First-principles data

Compound & System & Functional & ⁷³Ge NQCC (eQV_zz/h) [MHz] & Quadrupolar asymmetry parameter η$_{Q}$ & Voronoi spin population of the atom [electrons] & p-orbital spin population in the atom's PAW sphere [electrons] & N$_{d}$↑ − N$_{d}$↓ in the atom's PAW sphere [electrons] \\
\hline
monoclinic ZrO$_{2}$ & Ge$_{Zr}$–Hf$_{Zr}$ center, charge +1, spin 1/2, about C1 symmetry, nucleus: Ge with 6 O at 1.85 to 2.15 Å, part of the defect, 2.88 Å from the atom with the most spin & HSE06 & -21.9 & 0.09 & -0.003 & -0.002 & -0.001 \\